Calculated properties

Formula; Space group; Case; Functional; Remark; Result
orthorhombic RuAl6; Cmcm; -; optB88-vdW//rev-vdW-DF2; has imaginary modes; heat of formation at 298 K from harmonic phonons -0.332 eV atom⁻¹
gaseous MoBr(CO)2; -; name: bromodicarbonylmolybdenum; ωB97M-V//ωB97X-D3(BJ); a ground state's spin is unsure; "energy change on structural relaxation of the cation after vertical ionization -0.66 eV; negative-ion energy change on relaxing from the neutral's geometry -0.35 eV"